compound	symmetry	case	theory	vacuum work function [eV]
NiP₃Si₂	Imm2, No. 44	(1 0 0)-oriented surface, 3.5 Å thin film	WC	5.11